Computed values

gaseous TaF4Cl, name: chlorotetrafluorotantalum / binary-encounter-Bethe (BEB) theory on G0W0 levels//ωB97X-D3(BJ) (remark: not checked against measurements) / total electron-impact ionization cross section at 15 eV 0.251 Å² / total electron-impact ionization cross section at 20 eV 2.12 Å² / total electron-impact ionization cross section at 30 eV 5.68 Å² / total electron-impact ionization cross section at 50 eV 9.27 Å² / total electron-impact ionization cross section at 70 eV 10.7 Å² / total electron-impact ionization cross section at 100 eV 11.2 Å²
gaseous WF4Cl2, name: dichlorotetrafluorotungsten / binary-encounter-Bethe (BEB) theory on G0W0 levels//ωB97X-D3(BJ) (remark: not checked against measurements) / total electron-impact ionization cross section at 15 eV 0.791 Å² / total electron-impact ionization cross section at 20 eV 3.47 Å² / total electron-impact ionization cross section at 30 eV 8.25 Å² / total electron-impact ionization cross section at 50 eV 12.8 Å² / total electron-impact ionization cross section at 70 eV 14.4 Å² / total electron-impact ionization cross section at 100 eV 14.7 Å²
gaseous TaF5(OH2), name: aquapentafluorotantalum / binary-encounter-Bethe (BEB) theory on G0W0 levels//ωB97X-D3(BJ) (remark: not checked against measurements) / total electron-impact ionization cross section at 15 eV 0.0371 Å² / total electron-impact ionization cross section at 20 eV 1.78 Å² / total electron-impact ionization cross section at 30 eV 5.43 Å² / total electron-impact ionization cross section at 50 eV 9.38 Å² / total electron-impact ionization cross section at 70 eV 11.1 Å² / total electron-impact ionization cross section at 100 eV 12.0 Å²
gaseous SiHCl3, name: trichlorosilane (TCS) / binary-encounter-Bethe (BEB) theory on G0W0 levels//ωB97X-D3(BJ) (remark: not checked against measurements) / total electron-impact ionization cross section at 15 eV 1.29 Å² / total electron-impact ionization cross section at 20 eV 4.60 Å² / total electron-impact ionization cross section at 30 eV 9.05 Å² / total electron-impact ionization cross section at 50 eV 12.5 Å² / total electron-impact ionization cross section at 70 eV 13.0 Å² / total electron-impact ionization cross section at 100 eV 12.4 Å²
gaseous SnH2F2, name: difluorodihydridotin / binary-encounter-Bethe (BEB) theory on G0W0 levels//ωB97X-D3(BJ) (remark: not checked against measurements) / total electron-impact ionization cross section at 15 eV 0.200 Å² / total electron-impact ionization cross section at 20 eV 1.48 Å² / total electron-impact ionization cross section at 30 eV 3.58 Å² / total electron-impact ionization cross section at 50 eV 5.53 Å² / total electron-impact ionization cross section at 70 eV 6.20 Å² / total electron-impact ionization cross section at 100 eV 6.35 Å²